{"compound": "cubic diindium trioxide", "system": "Ge–Si defect pair (Ge_In–Si_In), C1-symmetric defect with net charge +2", "method": "PBEsol at r2SCAN's lattice", "⟨d(Si–O)⟩ over 4 O neighbors of the defect Si [Å]": 1.709}